First-principles data

| Crystal | Space group | System | Theory | Remark | Highest optical phonon frequency at Γ [cm-1] |
|---|---|---|---|---|---|
| La2AlTe | Cmcm | - | r2SCAN | without LO-TO splitting | 268 |
| Fr1 Li3 S2 | P-3m1 | (10-10) plane strained biaxially by -1% | PBEsol | without LO-TO splitting | 663 |